DFT results

VSe₂ (vanadium(IV) selenide), 2D form, +1% biaxial strain in its plane
functional: HSE06
calculated energy band gap: 0.86 eV